Calculated properties

Crystal	Case	Method	Remark	Result
clean TiN (100) facet	reaction TiBr4 → TiBr3* + Br* at a full inhibitor layer of butanethiol (bound by BuSH → C4H9S* + ½ H2; 5.6 per nm²), less one molecule per cell,, 1.78 nm² cell, gas at 10 Pa	transition-state theory on rev-vdW-DF2//r2SCAN+rVV10	not checked against measurements; an unconfirmed saddle; the inhibitors move aside, over an unknown barrier; the reference layer relaxed to a lower form; with estimated vibrations	Arrhenius activation energy of the reaction from the adsorbed state (400 °C) 1.17 eV; log10 of the rate constant of the reaction from the adsorbed state in s⁻¹ (400 °C) 3.3; log10 of the forward rate per site in s⁻¹, ignoring the reverse reaction (400 °C) -7.4
bare Rh(111) surface	reaction Ru(EtCp)2 → C14H17Ru* + H* (by C-H scission; Ru(EtCp)2 = bis(ethylcyclopentadienyl)ruthenium) at a full inhibitor layer of (dimethylamino)trimethylsilane (bound by SiMe3(NMe2) → SiC5H14N* + ½ H2; 2.0 per nm²), 0.99 nm² cell, gas at 10 Pa	transition-state theory on optB88-vdW//r2SCAN+rVV10	not checked against measurements; crowded by its periodic images; its electronic state is in doubt; r2SCAN+rVV10's magnetism here may be an artefact; with estimated vibrations	Arrhenius activation energy of the reaction from the adsorbed state (250 °C) 1.00 eV; log10 of the rate constant of the reaction from the adsorbed state in s⁻¹ (250 °C) 3.4
amorphous HfO₂ with 6.7 OH per 100 Å² of surface	reaction [C8H17S]* + Hf(NMe2)4 → NMe2* + [C8H17S]Hf(NMe2)3 (Hf(NMe2)4 = tetrakis(dimethylamido)hafnium) at a full inhibitor layer of 1-octanethiol (bound by OctSH + OH* → C8H17S* + H2O; 4.2 per nm²), less one molecule per cell,, 1.19 nm² cell, gas at 10 Pa	transition-state theory on ωB97M-V//r2SCAN+rVV10	not checked against measurements; from a constrained structure, not a true saddle; one patch of a glass that a learned potential made; the products lie above the transition state; with estimated vibrations	Arrhenius activation energy of the reaction from the adsorbed state (250 °C) 0.40 eV; log10 of the rate constant of the reaction from the adsorbed state in s⁻¹ (250 °C) 3.7; log10 of the reverse rate constant in s⁻¹ (250 °C) 12.6; log10 of the reaction probability per collision (250 °C) -8.7
bare W(110) surface	reaction SiH3(NSi2H6) → SiH2(NSi2H6)* + H* at a full inhibitor layer of aniline (bound by aniline → C6H6N* + ½ H2; 2.7 per nm²), 1.48 nm² cell, gas at 10 Pa	transition-state theory on r2SCAN+rVV10	not checked against measurements; from a constrained structure, not a true saddle; the inhibitors move aside, over an unknown barrier; the rate leaves out the wait in a deeper state, so may be far too fast; the top may be a constrained point on the way into the layer; with estimated vibrations	Arrhenius activation energy of the reaction from the adsorbed state (250 °C) 0.34 eV; log10 of the prefactor of the reaction from the adsorbed state in s⁻¹ (250 °C) 12.1; log10 of the rate constant of the reaction from the adsorbed state in s⁻¹ (250 °C) 8.8; log10 of the reverse rate constant in s⁻¹ (250 °C) -6.1; log10 of the reaction probability per collision (250 °C) -2.2
hydroxylated monoclinic ZrO₂(1̄11) with 4.5 bridging OH nm⁻²	reaction C2H5O* + H2O → EtOH + OH* at a full inhibitor layer of ethanol (bound by EtOH + OH* → C2H5O* + H2O; 4.5 per nm²), 1.33 nm² cell, gas at 10 Pa	transition-state theory on ωB97M-V//r2SCAN+rVV10	r2SCAN+rVV10 missed its lab check on layers' densities and losses; a lower path may exist	Arrhenius activation energy of the reaction from the adsorbed state (250 °C) 0.94 eV; log10 of the rate constant of the reaction from the adsorbed state in s⁻¹ (250 °C) 3.9; log10 of the reverse rate constant in s⁻¹ (250 °C) 12.9; log10 of the reaction probability per collision (250 °C) -2.6
methylated a-SiO₂ representing SiOCH, with surface densities of 2.8 nm⁻² for Si-CH₃ and 1.4 nm⁻² for OH	reaction O-H* + TiI4 → O-TiI3* + HI at a full inhibitor layer of (dimethylamino)trimethylsilane (bound by SiMe3(NMe2) + H* → SiC3H9* + C2H7N; 0.7 per nm²), 1.45 nm² cell, gas at 10 Pa	transition-state theory on rev-vdW-DF2//r2SCAN+rVV10	not checked against measurements; one patch of a glass that a learned potential made; the slab may have a lower form; with estimated vibrations	Arrhenius activation energy of the reaction from the adsorbed state (400 °C) 0.96 eV; log10 of the rate constant of the reaction from the adsorbed state in s⁻¹ (400 °C) 6.1; log10 of the reverse rate constant in s⁻¹ (400 °C) 9.1; Arrhenius activation energy of desorption of the gaseous product (400 °C) 0.22 eV; log10 of the rate constant of desorption of the gaseous product in s⁻¹ (400 °C) 12.5; log10 of the reaction probability per collision (400 °C) -8.2
β-Si3N4(0001) with 6.0 OH and 6.0 NH per nm², carrying the product of O-H* + Ru(EtCp)(NC4H4) → O-Ru(EtCp)* + pyrrole	reaction Ru(EtCp)* + H2 → RuH(EtCp)* + H* (with that H on an atom that held the fragment), 1.50 nm² cell, gas at 10 Pa	transition-state theory on rev-vdW-DF2//r2SCAN+rVV10	not checked against measurements; the slab has a lower form	Arrhenius activation energy of the reaction from the adsorbed state (250 °C) 1.03 eV; log10 of the rate constant of the reaction from the adsorbed state in s⁻¹ (250 °C) 3.0; log10 of the reverse rate constant in s⁻¹ (250 °C) 8.9; log10 of the forward rate per site in s⁻¹, ignoring the reverse reaction (250 °C) -2.9
amorphous MoO3 with 4.1 OH per nm² (a model of molybdenum's native oxide)	reaction O-H* + Ru(EtCp)2 → O-Ru(EtCp)* + EtCpH (Ru(EtCp)2 = bis(ethylcyclopentadienyl)ruthenium) at a full inhibitor layer of (dimethylamino)trimethylsilane (bound by SiMe3(NMe2) + H* → SiC3H9* + C2H7N; 2.7 per nm²), less one molecule per cell,, 1.46 nm² cell, gas at 10 Pa	transition-state theory on r2SCAN+rVV10	not checked against measurements; a lower path may exist; from a constrained structure, not a true saddle; one patch of a glass that a learned potential made; with estimated vibrations	Arrhenius activation energy of the reaction from the adsorbed state (250 °C) 2.39 eV; log10 of the prefactor of the reaction from the adsorbed state in s⁻¹ (250 °C) 13.2; log10 of the rate constant of the reaction from the adsorbed state in s⁻¹ (250 °C) -9.8; log10 of the reverse rate constant in s⁻¹ (250 °C) -0.3; log10 of the reaction probability per collision (250 °C) -18.3
Al₂O₃ (amorphous, 7.2 surface F per nm²)	reaction [C6H6N]H* + Ru(EtCp)2 → [C6H6N]Ru(EtCp)* + EtCpH (Ru(EtCp)2 = bis(ethylcyclopentadienyl)ruthenium) at a full inhibitor layer of aniline (bound by aniline → aniline*; 0.9 per nm²), 1.11 nm² cell, gas at 10 Pa	transition-state theory on rev-vdW-DF2//r2SCAN+rVV10	not checked against measurements; an unconfirmed saddle; one patch of a glass that a learned potential made; the slab has a lower form; with estimated vibrations	Arrhenius activation energy of the reaction from the adsorbed state (250 °C) 1.95 eV; log10 of the rate constant of the reaction from the adsorbed state in s⁻¹ (250 °C) -5.3; log10 of the reverse rate constant in s⁻¹ (250 °C) 7.8; log10 of the reaction probability per collision (250 °C) -17.2
bare Cu(111) surface	reaction [C4H9S]* + Ru(chd)(CO)3 → [C4H9S]Ru(chd)(CO)2* + CO (Ru(chd)(CO)3 = tricarbonyl(1,3-cyclohexadiene)ruthenium) at a full inhibitor layer of butanethiol (bound by BuSH → C4H9S* + ½ H2; 6.1 per nm²), less one molecule per cell,, 1.48 nm² cell, gas at 10 Pa	transition-state theory on optB88-vdW//r2SCAN+rVV10	not checked against measurements; from a constrained structure, not a true saddle; with estimated vibrations	Arrhenius activation energy of the reaction from the adsorbed state (250 °C) 3.16 eV; log10 of the rate constant of the reaction from the adsorbed state in s⁻¹ (250 °C) -17.9; log10 of the reaction probability per collision (250 °C) -29.3
Si(100)-(2×1), with one H on each dimer atom	reaction C4H10O3P* + H2 → BuPO3H2 + H* at a full inhibitor layer of butylphosphonic acid (bound by BuPO3H2 + H* → PC4H10O3* + H2; 5.1 per nm²), 1.18 nm² cell, gas at 10 Pa	transition-state theory on HSE06-D3(BJ)//r2SCAN+rVV10	r2SCAN+rVV10 missed its lab check on layers' densities and losses; an upper limit; from a constrained structure, not a true saddle; with estimated vibrations	Arrhenius activation energy of the reaction from the adsorbed state (250 °C) 2.75 eV; log10 of the rate constant of the reaction from the adsorbed state in s⁻¹ (250 °C) -15.5; log10 of the reaction probability per collision (250 °C) -27.8
bare Ru(101̄0) surface	reaction MoOCl4 → MoOCl3* + Cl*, 0.92 nm² cell, gas at 10 Pa	transition-state theory on r2SCAN+rVV10	this method missed its lab check on sticking probabilities; a bond of the adsorbed molecule is much longer than in the gas; other bonds change too; r2SCAN+rVV10's magnetism here may be an artefact	Arrhenius activation energy of the reaction from the adsorbed state (250 °C) 0.18 eV; log10 of the prefactor of the reaction from the adsorbed state in s⁻¹ (250 °C) 12.7; log10 of the rate constant of the reaction from the adsorbed state in s⁻¹ (250 °C) 11.0